DFT results

We ran HSEsol on bromine monochloride (BrCl) (No. 63) and found that its calculated smallest valence-to-conduction band separation at the same k-point is 3.30 eV, its density ρ is 3.03 g cm⁻³ and its decomposition energy ΔE_d (compound minus competing phases) is 10 meV per atom.